DFT results

Compound  System  Functional  Remark  Average inclination of the tails to the substrate normal [degrees]
adsorbate-free monoclinic HfO₂(1̄11) surface  ordered monolayer of the sulfonic acid C10H5F17O3S (R-SO3H → RSO3* + H*, R = 1H,1H,2H,2H-perfluorodecyl, H* on a surface anion), 3.44 molecules per nm², 3 per cell  rev-vdW-DF2  this kind of calculation missed its lab check; such tilts were far too large  35.3
bare rutile TiO2(110)  ordered monolayer of the phosphonic acid C8H19O3P (R-PO(OH)2 → RPO3H* + H*, R = octyl, H* on a surface anion), 3.49 molecules per nm², 2 per cell  rev-vdW-DF2  this kind of calculation missed its lab check; sensitive to the slab's thickness; such tilts were far too large; protons moved, so the layer isn't quite the equation's product  52.5
bare (0001) surface of α-Al₂O₃  ordered monolayer of the sulfonic acid C10H5F17O3S (R-SO3H → RSO3* + H*, R = 1H,1H,2H,2H-perfluorodecyl, H* on a surface anion), 3.41 molecules per nm², 2 per cell  rev-vdW-DF2  this kind of calculation missed its lab check; such tilts were far too large  38.5
bare Cu(111)  ordered monolayer of C6H6O (R-OH → RO* + ½ H2, R = phenyl), 4.55 molecules per nm², 2 per cell  rev-vdW-DF2  this kind of calculation missed its lab check; such tilts were far too large  3
(101) surface of α-cristobalite SiO₂ with a single-silanol density of 4.9 nm⁻²  ordered monolayer of the aminosilane C8H21NSi (O-H* + R-SiMe2(NMe2) → O-SiMe2R* + HNMe2, R = butyl), 2.45 molecules per nm², 2 per cell  rev-vdW-DF2  this kind of calculation missed its lab check; such tilts were far too large  41